Calculated properties

Calculations on tetragonal Ga2AlP3 [I-4m2] with r2SCAN yield an elastic constant C13 of 62.79 GPa, an elastic constant C33 of 140.3 GPa, an elastic constant C44 of 70.36 GPa, a Poisson's ratio (Hill average) of 0.241, a Vickers hardness (empirical estimate) of 8.383 GPa and a longitudinal speed of sound in a polycrystal of 6.795 km/s.

With PBE, we obtain for tetragonal B2PN [P-4m2] an elastic constant C13 of 108.0 GPa, an elastic constant C33 of 491.4 GPa and an elastic constant C44 of 237.7 GPa.

Calculations on WMoO4 [P-6m2] with r²SCAN+rVV10 yield an elastic constant C13 of 14.39 GPa, an elastic constant C33 of 65.73 GPa, an elastic constant C44 of 15.10 GPa and a Poisson's ratio (Hill average) of 0.263.

With PBEsol, we obtain for tetragonal ordered KBr0.5I0.5 [P4/mmm] an elastic constant C13 of 3.97 GPa, an elastic constant C33 of 32.37 GPa and an elastic constant C44 of 4.02 GPa.

Calculations on tetragonal YBi2O4Cl [P4/mmm] with PBEsol yield an elastic constant C13 of 32.02 GPa, an elastic constant C33 of 90.78 GPa, an elastic constant C44 of 22.49 GPa, a Poisson's ratio (Hill average) of 0.280, a longitudinal speed of sound in a polycrystal of 4.114 km/s and a transverse speed of sound in a polycrystal of 2.272 km/s.

Calculations on MgZnSe2 [R3m] with PBE yield an elastic constant C13 of 30.98 GPa, an elastic constant C33 of 90.80 GPa and an elastic constant C44 of 16.77 GPa.

With PBE, we obtain for tetragonal Li4SrS2Br2 [P4/mmm] an elastic constant C13 of 15.47 GPa, an elastic constant C33 of 42.68 GPa and an elastic constant C44 of 8.72 GPa.

Calculations on tetragonal ordered Hf0.5Ti0.5C [P4/mmm] with PBEsol yield an elastic constant C13 of 108.0 GPa, an elastic constant C33 of 552.8 GPa, an elastic constant C44 of 168.4 GPa, a Poisson's ratio (Hill average) of 0.207, a longitudinal speed of sound in a polycrystal of 7.344 km/s and a transverse speed of sound in a polycrystal of 4.465 km/s.

Calculations on In4Se3S [P3m1] with PBE+D3(BJ) yield an elastic constant C13 of 12.98 GPa, an elastic constant C33 of 35.02 GPa and an elastic constant C44 of 10.47 GPa.

With LDA, we obtain for trigonal ordered ZnSe0.5Te0.5 [P3m1] an elastic constant C13 of 35.41 GPa, an elastic constant C33 of 123.1 GPa, an elastic constant C44 of 22.79 GPa, a Poisson's ratio (Hill average) of 0.305, a longitudinal speed of sound in a polycrystal of 4.135 km/s and a transverse speed of sound in a polycrystal of 2.192 km/s.

Calculations on trigonal Cd2BeS2Se [P3m1] with PBEsol yield an elastic constant C13 of 46.54 GPa, an elastic constant C33 of 135.5 GPa and an elastic constant C44 of 15.43 GPa.

With PBEsol, we obtain for trigonal CdSiCS [P3m1] an elastic constant C13 of 59.87 GPa, an elastic constant C33 of 329.7 GPa, an elastic constant C44 of 42.29 GPa, a Poisson's ratio (Hill average) of 0.277, a longitudinal speed of sound in a polycrystal of 6.450 km/s and a transverse speed of sound in a polycrystal of 3.583 km/s.

Calculations on tetragonal NiRu [P4/mmm] with LDA yield an elastic constant C13 of 253.6 GPa, an elastic constant C33 of 402.4 GPa, an elastic constant C44 of 204.9 GPa, a Poisson's ratio (Hill average) of 0.307, a longitudinal speed of sound in a polycrystal of 6.620 km/s and a transverse speed of sound in a polycrystal of 3.496 km/s.

With PBEsol, we obtain for tetragonal NiCuAl2 [P4/mmm] an elastic constant C13 of 133.4 GPa, an elastic constant C33 of 182.8 GPa, an elastic constant C44 of 118.0 GPa, a Poisson's ratio (Hill average) of 0.304, a longitudinal speed of sound in a polycrystal of 6.402 km/s and a transverse speed of sound in a polycrystal of 3.399 km/s.

Calculations on trigonal In3GaSe3S [P3m1] with PBE+D3(BJ) yield an elastic constant C13 of 12.44 GPa, an elastic constant C33 of 36.27 GPa, an elastic constant C44 of 11.04 GPa and a Poisson's ratio (Hill average) of 0.255.

With PBEsol+D3, we obtain for trigonal Ga2AlSb3 [P3m1] an elastic constant C13 of 28.17 GPa, an elastic constant C33 of 108.6 GPa and an elastic constant C44 of 27.37 GPa.

Calculations on tetragonal ordered Mg0.8Zn0.2Se [I4/m] with PBE+D3(BJ) yield an elastic constant C13 of 32.26 GPa, an elastic constant C33 of 135.2 GPa, an elastic constant C44 of 46.10 GPa, a Poisson's ratio (Hill average) of 0.210, a longitudinal speed of sound in a polycrystal of 5.337 km/s and a transverse speed of sound in a polycrystal of 3.234 km/s.

Calculations on tetragonal WGeSi [I4mm] with PBE yield an elastic constant C13 of 88.18 GPa, an elastic constant C33 of 390.9 GPa, an elastic constant C44 of 159.7 GPa, a Poisson's ratio (Hill average) of 0.181, a longitudinal speed of sound in a polycrystal of 5.990 km/s and a transverse speed of sound in a polycrystal of 3.737 km/s.

Calculations on tetragonal ZrTaC2 [P4/mmm] with PBEsol yield an elastic constant C13 of 115.5 GPa, an elastic constant C33 of 643.5 GPa, an elastic constant C44 of 181.1 GPa, a Poisson's ratio (Hill average) of 0.211, a longitudinal speed of sound in a polycrystal of 7.343 km/s and a transverse speed of sound in a polycrystal of 4.444 km/s.

With PBE, we obtain for WAs [I41md] an elastic constant C13 of 156.7 GPa, an elastic constant C33 of 245.6 GPa and an elastic constant C44 of 75.16 GPa.

With PBEsol, we obtain for trigonal Mg4TiSiO8 [P3m1] an elastic constant C13 of 69.00 GPa, an elastic constant C33 of 314.9 GPa, an elastic constant C44 of 55.80 GPa, a Poisson's ratio (Hill average) of 0.289, a longitudinal speed of sound in a polycrystal of 7.640 km/s and a transverse speed of sound in a polycrystal of 4.160 km/s.

Calculations on rhombohedral SnGeBi2Te5 [R3m] with optB88-vdW yield an elastic constant C13 of 17.62 GPa, an elastic constant C33 of 34.14 GPa, an elastic constant C44 of 10.41 GPa and a Poisson's ratio (Hill average) of 0.297.

With r²SCAN+D3(BJ), we obtain for rhombohedral La2GeCl2 [R-3m] an elastic constant C13 of 13.19 GPa, an elastic constant C33 of 25.83 GPa, an elastic constant C44 of 8.83 GPa and a Poisson's ratio (Hill average) of 0.263.

Calculations on tetragonal ordered InP0.5As0.5 [P-4m2] with PBE (remark: doubtful) yield an elastic constant C13 of 41.75 GPa, an elastic constant C33 of 77.28 GPa and an elastic constant C44 of 32.26 GPa.

Calculations on trigonal PtPb2 [P-3m1] with LDA yield an elastic constant C13 of 56.48 GPa, an elastic constant C33 of 91.18 GPa, an elastic constant C44 of 25.16 GPa, a Poisson's ratio (Hill average) of 0.386, a longitudinal speed of sound in a polycrystal of 2.465 km/s and a transverse speed of sound in a polycrystal of 1.061 km/s.

With r2SCAN, we obtain for hexagonal KPb2PCl2 [P-6m2] an elastic constant C13 of 22.92 GPa, an elastic constant C33 of 67.41 GPa and an elastic constant C44 of 19.14 GPa.

With LDA, we obtain for trigonal ordered ZnSe0.75Te0.25 [P3m1] an elastic constant C13 of 38.04 GPa, an elastic constant C33 of 128.1 GPa, an elastic constant C44 of 23.76 GPa, a Poisson's ratio (Hill average) of 0.308, a longitudinal speed of sound in a polycrystal of 4.316 km/s and a transverse speed of sound in a polycrystal of 2.273 km/s.

Calculations on tetragonal ordered Hf0.5Zr0.5N [P4/mmm] with PBEsol yield an elastic constant C13 of 104.5 GPa, an elastic constant C33 of 628.6 GPa, an elastic constant C44 of 123.7 GPa, a Poisson's ratio (Hill average) of 0.249, a longitudinal speed of sound in a polycrystal of 6.881 km/s and a transverse speed of sound in a polycrystal of 3.975 km/s.

Calculations on hexagonal ordered NiSe0.5S0.5 [P-6m2] with PBEsol yield an elastic constant C13 of 112.6 GPa, an elastic constant C33 of 211.9 GPa, an elastic constant C44 of 3.17 GPa and a Poisson's ratio (Hill average) of 0.454.

With PBEsol, we obtain for trigonal Al3AsSb2 [P3m1] an elastic constant C13 of 31.96 GPa, an elastic constant C33 of 113.8 GPa and an elastic constant C44 of 27.50 GPa.

Calculations on trigonal ordered Hg0.5Mg0.5S [P3m1] with PBE+D3(BJ) yield an elastic constant C13 of 42.25 GPa, an elastic constant C33 of 90.16 GPa, an elastic constant C44 of 12.90 GPa, a Poisson's ratio (Hill average) of 0.379, a longitudinal speed of sound in a polycrystal of 3.958 km/s and a transverse speed of sound in a polycrystal of 1.748 km/s.

Calculations on 3R-NbS2 [R3m] with LDA yield an elastic constant C13 of 14.14 GPa, an elastic constant C33 of 69.82 GPa, an elastic constant C44 of 12.66 GPa and a Poisson's ratio (Hill average) of 0.277.